Simulation summary

| Compound | System | Theory | Remark | Bader charge of the reacting H atom at the transition state [e] | Bader charge of the reacting Si atom at the transition state [e] | Bader charge of the reacting Cl atom at the transition state [e] |
|---|---|---|---|---|---|---|
| β-Si3N4(0001) slab with 6.0 NH2 and 6.0 NH surface sites per nm² | reaction Al-N-H* + SiH2Cl2 → Al-N-SiH2Cl* + HCl (next cycle's ligand exchange; following N-H* + AlMe3 → N-AlMe2* + CH4 and then N-AlMe2* + NH3 → N-AlMe(NH2)* + CH4 and then N-AlMe(NH2)* + NH3 → N-Al(NH2)2* + CH4; the grafted Al is bonded to one N and two NH2 of the surface), 1.50 nm² supercell | r2SCAN+rVV10 | charges from the smooth valence density | 0.55 | 2.78 | -0.77 |